Calculated properties

| Formula | Space group | Case | Theory | Result |
|---|---|---|---|---|
| orthorhombic SnSe | Pnma, no. 62 | fluorine atom occupying a selenium lattice site (F_{Se}) | HSE06 | (+/0) level relative to the valence band maximum 1.04 eV; (+/0) level's depth below the conduction band minimum 0.00 eV |
| Ge8Se7S | P-1 | interstitial H | HSE06 | (+/-) level relative to the valence band maximum 0.84 eV; (+/-) level's depth below the conduction band minimum 0.59 eV |